Relaxed structures from a DFT study of the asymmetric 35.4° grain boundary (1 -4 1)/(-11 -4 5) (Σ27) in fcc Al

They can include metastable forms and reference structures, such as a clean host or a free molecule. Learned potentials proposed many of the starting structures, and made any amorphous part.

A form of the boundary (Al201), relaxed in r2SCAN:
201
Lattice="8.4739 0 -0.0027 2.8246 11.984 0.0104 0.4182 0.5344 32.4572" pbc="T T T"
Al 0 0 0
Al 5.649 0.002 -0.001
Al 4.233 7.322 0.472
Al 7.067 7.319 0.471
Al 9.886 7.323 0.472
Al 5.65 2.67 0.948
Al 2.826 2.67 0.954
Al 8.478 2.671 0.954
Al 4.234 9.982 1.396
Al 7.069 9.977 1.4
Al 9.884 9.983 1.4
Al 2.82 5.325 1.893
Al 5.65 5.327 1.884
Al 8.488 5.328 1.887
Al 4.237 0.673 2.349
Al 1.412 0.674 2.357
Al 7.062 0.669 2.352
Al 2.818 7.984 2.83
Al 5.649 7.985 2.823
Al 8.496 7.991 2.848
Al 1.416 3.349 3.331
Al 4.246 3.342 3.327
Al 7.057 3.333 3.305
Al 2.812 10.643 3.747
Al 5.66 10.649 3.721
Al 8.478 10.647 3.755
Al 4.226 5.985 4.237
Al 7.108 5.983 4.208
Al 9.905 5.998 4.308
Al 5.639 1.319 4.701
Al 2.832 1.359 4.714
Al 8.47 1.355 4.714
Al 4.208 8.657 5.167
Al 7.075 8.677 5.171
Al 9.924 8.624 5.291
Al 2.858 4.009 5.72
Al 5.658 4.005 5.722
Al 8.447 4.012 5.695
Al 4.252 11.332 5.994
Al 9.876 11.249 6.093
Al 7.048 11.335 6.115
Al 5.727 6.661 6.407
Al 8.504 6.673 6.703
Al 2.901 6.644 6.752
Al 6.999 1.997 7.008
Al 1.46 2.029 7.113
Al 4.255 1.969 7.134
Al 8.372 9.317 7.542
Al 5.467 9.441 7.453
Al 1.349 4.616 8.026
Al 4.266 4.496 8.207
Al 2.895 11.943 8.172
Al 2.67 8.974 8.315
Al 6.976 5.074 8.376
Al 8.525 11.872 8.466
Al 5.757 12.088 8.578
Al 5.007 7.172 8.793
Al 8.161 2.756 9.25
Al 8.839 7.613 9.547
Al 2.7 6.272 9.649
Al 6.652 9.345 9.836
Al 5.12 2.162 9.941
Al 4.134 10.672 10.124
Al 2.677 3.472 10.321
Al 7.465 0.414 10.466
Al 8.866 5.054 10.646
Al 6.579 6.583 10.846
Al 10.235 9.649 11.037
Al 4.17 8.156 11.09
Al 7.936 11.35 11.207
Al 2.785 0.849 11.305
Al 6.552 3.891 11.602
Al 8.962 2.373 11.718
Al 4.211 5.442 11.838
Al 1.809 7.055 12.107
Al 7.969 8.603 12.188
Al 5.64 10.155 12.387
Al 3.299 11.68 12.599
Al 4.194 2.824 12.734
Al 6.515 1.319 12.763
Al 1.868 4.397 12.989
Al 7.96 5.922 13.177
Al 5.616 7.485 13.341
Al 3.232 9.053 13.51
Al 9.365 10.604 13.61
Al 7.014 12.164 13.76
Al 1.887 1.715 13.965
Al 7.964 3.29 14.111
Al 5.614 4.807 14.219
Al 3.272 6.374 14.401
Al 9.366 7.938 14.596
Al 7.036 9.488 14.727
Al 4.69 11.039 14.915
Al 7.966 0.62 15.053
Al 5.591 2.183 15.213
Al 3.269 3.719 15.341
Al 9.386 5.274 15.524
Al 7.026 6.828 15.696
Al 4.678 8.375 15.841
Al 10.789 9.941 16
Al 8.434 11.492 16.137
Al 3.272 1.057 16.32
Al 0.917 2.608 16.457
Al 7.029 4.174 16.616
Al 4.68 5.721 16.761
Al 2.32 7.275 16.933
Al 8.437 8.83 17.116
Al 6.115 10.366 17.244
Al 3.741 11.929 17.404
Al 7.016 1.51 17.541
Al 4.67 3.061 17.73
Al 2.34 4.611 17.861
Al 8.435 6.175 18.055
Al 6.092 7.742 18.238
Al 3.743 9.259 18.345
Al 9.819 10.834 18.492
Al 4.693 0.385 18.697
Al 2.341 1.945 18.846
Al 8.474 3.496 18.947
Al 6.09 5.063 19.116
Al 3.747 6.627 19.279
Al 9.839 8.152 19.468
Al 7.512 9.725 19.722
Al 5.191 11.23 19.694
Al 8.407 0.869 19.858
Al 6.066 2.394 20.07
Al 3.737 3.946 20.268
Al 9.897 5.494 20.349
Al 7.496 7.106 20.619
Al 2.744 10.176 20.739
Al 5.154 8.658 20.855
Al 3.77 1.199 21.25
Al 8.922 11.7 21.152
Al 1.472 2.9 21.42
Al 7.537 4.393 21.366
Al 5.128 5.966 21.611
Al 2.84 7.495 21.81
Al 4.241 12.135 21.991
Al 9.029 9.077 22.136
Al 7.573 1.877 22.333
Al 6.586 10.387 22.516
Al 5.054 3.204 22.621
Al 9.007 6.277 22.808
Al 2.867 4.936 22.91
Al 3.545 9.792 23.207
Al 6.7 5.377 23.664
Al 5.949 0.461 23.879
Al 3.182 0.677 23.991
Al 9.037 3.575 24.142
Al 4.731 7.475 24.081
Al 7.44 8.053 24.25
Al 8.812 0.606 24.285
Al 10.357 7.933 24.43
Al 3.334 3.232 24.915
Al 6.24 3.107 25.003
Al 10.246 10.52 25.344
Al 7.451 10.58 25.323
Al 4.707 10.552 25.449
Al 8.806 5.905 25.704
Al 3.202 5.876 25.753
Al 5.979 5.888 26.05
Al 4.658 1.214 26.342
Al 1.83 1.3 26.364
Al 7.455 1.217 26.463
Al 6.048 8.544 26.735
Al 8.848 8.539 26.737
Al 3.259 8.537 26.762
Al 1.782 3.925 27.165
Al 4.631 3.872 27.285
Al 7.498 3.892 27.29
Al 3.237 11.194 27.743
Al 8.874 11.19 27.743
Al 6.067 11.23 27.756
Al 1.802 6.551 28.149
Al 4.598 6.565 28.249
Al 7.48 6.564 28.219
Al 3.229 1.902 28.702
Al 6.046 1.9 28.736
Al 8.895 1.906 28.71
Al 7.461 9.207 29.13
Al 10.291 9.2 29.126
Al 4.65 9.216 29.152
Al 3.211 4.558 29.609
Al 6.057 4.564 29.634
Al 8.889 4.565 29.627
Al 4.644 11.88 30.105
Al 7.469 11.876 30.107
Al 10.294 11.874 30.1
Al 3.219 7.221 30.57
Al 6.056 7.222 30.573
Al 8.886 7.224 30.564
Al 1.822 2.566 31.056
Al 4.638 2.571 31.057
Al 7.472 2.567 31.061
Al 3.228 9.878 31.503
Al 6.057 9.879 31.509
Al 8.881 9.879 31.503
Al 1.82 5.226 31.985
Al 4.639 5.23 31.986
Al 7.474 5.227 31.985
Al 3.232 0.563 32.448

A form of the boundary (Al192), relaxed in r2SCAN:
192
Lattice="8.4739 0 -0.0097 2.8246 11.984 -0.0086 1.472 -2.3233 31.0586" pbc="T T T"
Al 4.237 0 0
Al 7.059 -0.001 -0.003
Al 4.204 11.971 0.003
Al 2.824 7.327 0.472
Al 5.648 7.325 0.48
Al 8.474 7.324 0.48
Al 1.416 2.661 0.941
Al 4.238 2.667 0.944
Al 7.06 2.664 0.938
Al 2.825 9.989 1.41
Al 5.652 9.986 1.41
Al 8.477 9.984 1.413
Al 1.423 5.319 1.871
Al 4.232 5.325 1.878
Al 7.053 5.325 1.879
Al 2.836 0.67 2.357
Al 5.645 0.667 2.351
Al 8.472 0.666 2.354
Al 4.227 7.988 2.835
Al 7.062 7.995 2.836
Al 9.899 7.997 2.839
Al 2.833 3.334 3.31
Al 5.647 3.335 3.309
Al 8.456 3.325 3.29
Al 4.236 10.643 3.753
Al 7.07 10.648 3.763
Al 9.892 10.651 3.775
Al 5.62 5.988 4.242
Al 8.507 5.99 4.17
Al 2.836 5.999 4.268
Al 1.433 1.323 4.681
Al 7.028 1.32 4.706
Al 4.255 1.344 4.752
Al 5.61 8.654 5.187
Al 8.511 8.704 5.211
Al 2.838 8.627 5.262
Al 1.377 4.009 5.607
Al 4.254 3.993 5.698
Al 7.032 4.009 5.699
Al 5.666 11.306 6.075
Al 11.31 11.25 6.103
Al 8.462 11.35 6.164
Al 7.136 6.673 6.371
Al 9.902 6.699 6.628
Al 4.244 6.561 6.765
Al 8.478 2.019 6.885
Al 2.905 1.995 7.112
Al 5.681 2.154 7.339
Al 6.976 9.372 7.489
Al 4.169 9.209 7.714
Al 9.812 9.277 7.739
Al 2.614 4.532 7.941
Al 8.399 4.951 8.116
Al 1.478 0.072 8.259
Al 7.126 -0.013 8.361
Al 4.324 0.031 8.636
Al 6.179 6.992 8.705
Al 8.734 2.486 9.415
Al 6.223 4.1 9.411
Al 10.111 7.116 9.449
Al 4.066 5.769 9.696
Al 3.762 2.758 9.81
Al 7.912 8.827 9.892
Al 5.436 10.267 9.981
Al 6.253 1.534 10.367
Al 8.714 -0.106 10.502
Al 10.123 4.566 10.605
Al 7.809 6.137 10.771
Al 3.012 9.167 10.896
Al 5.414 7.747 11.102
Al 9.166 10.841 11.201
Al 3.968 0.379 11.384
Al 1.713 1.944 11.632
Al 7.747 3.494 11.773
Al 5.423 5.014 11.947
Al 3.041 6.604 12.063
Al 9.219 8.134 12.196
Al 6.861 9.711 12.385
Al 1.709 -0.766 12.604
Al 7.741 0.869 12.78
Al 5.371 2.389 12.842
Al 3.079 3.941 12.972
Al 9.192 5.478 13.156
Al 6.854 7.031 13.325
Al 4.458 8.602 13.502
Al 10.603 10.143 13.578
Al 5.414 -0.282 13.781
Al 3.082 1.266 13.969
Al 9.199 2.828 14.119
Al 6.841 4.373 14.281
Al 4.475 5.939 14.426
Al 10.598 7.49 14.589
Al 8.258 9.039 14.723
Al 5.91 10.588 14.94
Al 9.195 0.156 15.068
Al 6.815 1.729 15.234
Al 4.473 3.279 15.381
Al 10.604 4.823 15.52
Al 8.262 6.368 15.678
Al 5.92 7.918 15.825
Al 3.54 9.491 15.992
Al 6.825 -0.941 16.12
Al 4.477 0.608 16.336
Al 2.137 2.157 16.471
Al 8.26 3.708 16.634
Al 5.894 5.274 16.778
Al 3.536 6.819 16.94
Al 9.653 8.381 17.09
Al 7.321 9.929 17.278
Al 2.132 -0.496 17.482
Al 8.277 1.045 17.557
Al 5.881 2.616 17.734
Al 3.542 4.168 17.903
Al 9.655 5.705 18.087
Al 7.364 7.258 18.217
Al 4.994 8.778 18.28
Al 11.026 10.412 18.456
Al 5.874 -0.065 18.674
Al 3.516 1.513 18.863
Al 9.694 3.043 18.996
Al 7.312 4.633 19.112
Al 4.988 6.152 19.286
Al 11.022 7.703 19.427
Al 8.767 9.268 19.675
Al 3.568 -1.194 19.859
Al 7.321 1.9 19.957
Al 9.723 0.48 20.164
Al 4.926 3.509 20.289
Al 2.612 5.081 20.454
Al 4.021 9.753 20.557
Al 6.482 8.113 20.692
Al 7.299 -0.62 21.079
Al 4.822 0.82 21.167
Al 8.972 6.889 21.249
Al 8.669 3.878 21.364
Al 2.624 2.531 21.611
Al 6.512 5.547 21.648
Al 4.001 7.161 21.644
Al 6.556 2.655 22.354
Al 8.411 9.615 22.424
Al 5.609 9.66 22.699
Al 11.257 9.574 22.801
Al 4.336 4.696 22.944
Al 10.121 5.115 23.118
Al 2.923 0.369 23.32
Al 8.566 0.437 23.346
Al 5.759 0.275 23.571
Al 7.053 7.493 23.721
Al 9.83 7.652 23.948
Al 4.257 7.628 24.174
Al 8.491 3.086 24.294
Al 2.833 2.948 24.431
Al 5.599 2.973 24.688
Al 4.272 -1.703 24.895
Al 7.069 -1.66 24.985
Al 1.425 -1.603 24.957
Al 5.703 5.637 25.36
Al 8.48 5.654 25.362
Al 11.357 5.638 25.453
Al 4.224 0.943 25.849
Al 9.896 1.02 25.798
Al 7.124 0.992 25.872
Al 8.479 8.303 26.308
Al 5.707 8.327 26.353
Al 11.301 8.324 26.379
Al 9.899 3.648 26.791
Al 7.115 3.659 26.817
Al 4.227 3.657 26.889
Al 2.843 -1.004 27.284
Al 5.665 -1.002 27.296
Al 8.499 -0.996 27.306
Al 9.901 6.313 27.749
Al 4.279 6.321 27.769
Al 7.088 6.312 27.75
Al 2.836 1.65 28.22
Al 5.673 1.652 28.223
Al 8.508 1.659 28.224
Al 4.263 8.98 28.706
Al 7.09 8.979 28.709
Al 9.899 8.977 28.703
Al 5.682 4.322 29.181
Al 8.503 4.322 29.181
Al 11.312 4.328 29.188
Al 4.258 -0.337 29.647
Al 7.083 -0.339 29.65
Al 9.91 -0.342 29.65
Al 5.675 6.983 30.121
Al 8.497 6.98 30.115
Al 11.319 6.986 30.118
Al 4.261 2.323 30.58
Al 7.087 2.321 30.579
Al 9.911 2.32 30.587
